{"formula": "uncovered Cu(111) compared with a SiOCH surrogate, methylated amorphous SiO2 carrying 2.8 Si-bound CH3 and 1.4 OH per nm²", "case": "initial uptake of tetrakis(dimethylamido)zirconium with no inhibitor, precursor at 10 Pa", "xc": "transition-state theory on r²SCAN+rVV10 (no better than guessing on published processes)", "remark": "this method missed its lab check on sticking probabilities; first steps on ideal surfaces, not a film's selectivity; one patch of a glass that a learned potential made; the slab may have a lower form; this approach missed its lab check on selectivity; uptake on Cu(111) may be too high; uptake on SiOCH may be too high", "decadic logarithm of the uptake rate ratio r(Cu(111))/r(SiOCH) at 150 °C": 0.0, "decadic logarithm of the uptake rate ratio r(Cu(111))/r(SiOCH) at 250 °C": 0.0, "decadic logarithm of the uptake rate ratio r(Cu(111))/r(SiOCH) at 350 °C": 0.0}